Calculated properties

1. BaSn₂S₃ in P2₁/m, no. 11, electrons in the conduction band: r²SCAN with spin–orbit coupling Seebeck coefficient at 300 K (doping 1e+21 per cm³) -14 μV/K
2. potassium lithium yttrium fluoride (KLiYF₅) in P2₁/c, no. 14, electrons in the conduction band: r²SCAN with spin–orbit coupling Seebeck coefficient at 600 K (doping 1e+21 per cm³) -24 μV/K
3. CuInGeS₄ in I4̄, no. 82, neutral In monovacancy (VIn), in the indium-rich limit: r2SCAN meta-GGA (remark: ends as Cu on In's site beside a vacancy of Cu) formation energy 3.50 eV
4. Ba8Sr6Ir in R-3: r2SCAN meta-GGA field gradient Vzz (Sr) -0.68 ×10²¹ V/m², field gradient's asymmetry (Sr) 0.54, quadrupole coupling size (Sr) 5.04 MHz, highest NQR line (Sr) 0.820 MHz, field gradient Vzz (Ir) -4.92 ×10²¹ V/m², field gradient's asymmetry (Ir) 0.00
5. Ba₄MnSb₃O₁₂ in Im3̄m, no. 229, temperature: 300 K: r²SCAN+U frequency below which heat is carried in 100 nm grains (50%) 78 cm-1, frequency below which heat is carried in 100 nm grains (90%) 265 cm-1
6. KPuGeS3 in P21/m: r²SCAN+rVV10 shifted to the HSE06 gap onset of direct absorption at 10 per μm 2.81 eV
7. wurtzite-derived Mg2SbN3 in Cmc21, W on Sb's site, in equilibrium with the phases into which the crystal would decompose: r²SCAN with HSE06 band edges (remark: further charges may be stable) formation energy with Fermi level at valence band top (charge +1) -0.86 eV
8. PdPt₃Ge₂ in Pmc2₁, no. 26: r2SCAN meta-GGA field gradient's asymmetry (Pd) 0.74
9. NbAu₂ in P6/mmm, no. 191: r2SCAN meta-GGA field gradient Vzz (Au) 11.6 ×10²¹ V/m², field gradient's asymmetry (Au) 0.00
10. Cd3O2S in Cc: r2SCAN meta-GGA hole polaron mass 1.2 m_e
11. CdGa₄As₄S in R3m, no. 160: r2SCAN meta-GGA rms displacement at 298 K (S, c) 0.092 Å, rms displacement at 298 K (S, perpendicular to c) 0.110 Å
12. Ti₃GeC₂ MAX phase: r²SCANh formation energy -0.97 eV per atom
13. SmRu2 in P63/mmc: r2SCAN meta-GGA Neel temperature without 4f moments 131 K, mean field temperature without 4f moments 177 K, Curie Weiss temperature without 4f moments 113 K
14. hafnium zirconate (HfZrO₄) in Cmmm, no. 65, Zr on the Hf site (ZrHf), at the allowed chemical potentials that minimize its formation energy: r²SCAN with HSE06 band edges formation energy with Fermi level at valence band top (charge 0) 0.06 eV, formation energy with Fermi level at valence band top (charge -2) 11.25 eV
15. BaSr2Fe2O6 in I4/mmm: r²SCAN with spin–orbit coupling orbital moments (spins along c, Fe) 0.017 μB, orbital moments (spins along [1 −1 0], Fe) 0.019 μB
16. La2AgP2O in C2/m, F on O's site, in the growth that favours it most: r²SCAN with HSE06 band edges (remark: further charges may be stable) formation energy with Fermi level at valence band top (charge +1) 0.23 eV